First-principles data

Formula  Space group  Case  Theory  Zr displacement from the ideal lattice site [Å]
wurtzite AlN  P63mc  Zr on Al's site, charge -1, 2 unpaired electrons  r2SCAN meta-GGA  0.36